Calculated properties

We ran r²SCAN+U on CrMgO<sub>4</sub> (space group Cmcm) and found that its volumetric mass density is 3.22 g/cc and its E<sub>hull</sub> (compound itself excluded from the hull) is -82 meV per atom.
When Al<sub>7</sub>Cu<sub>24</sub>Pt (space group Imm2) is calculated with r²SCAN, the atomic volume is 12.1 A^3/atom.
When PdZrAs(102) surface (space group Pmmn) is calculated with RPBE, the E<sub>ads</sub>(N) from RPBE is -1.35 eV.
When In<sub>4</sub>ZnHo<sub>5</sub>(215) surface (space group P4/mmm) is calculated with r²SCAN, the E<sub>surf</sub> is 1.12 J/m².
We ran r²SCANh on Bi7GaSi8O28 (space group C2) and found that its formation energy is -2.27 eV atom⁻¹.
When CrIn<sub>24</sub>Si<sub>11</sub>S<sub>36</sub> (space group P1) is calculated with r²SCAN+rVV10 (remark: the magnetic order is undecided), the total magnetic moment per atom is 0.06 μB/atom.
When AuSiP (space group R3m) is calculated with r²SCAN, the volumetric mass density is 6.98 g/cc, the E<sub>hull</sub> (compound itself excluded from the hull) is -115 meV per atom and the cohesive energy of the solid is 4.06 eV atom⁻¹.
We ran r²SCAN on a fluorine interstitial defect (F<sub>i</sub>) in Ti<sub>5</sub>Ga<sub>2</sub>N<sub>3</sub> (space group R-3m) and found that its E<sub>b</sub> of one added F atom is 2.07 eV, its V(host + one F atom) − V(host) is 7.2 Å3 and its change in total magnetic moment of the cell on adding one F atom is 0.00 μB.